DFT results

ZrAuZn2 (P4/mmm) / r2SCAN / calculated bandgap energy 0.00 eV
NaAsS2 (R-3m) / LDA / electron effective mass m* 0.22 m_e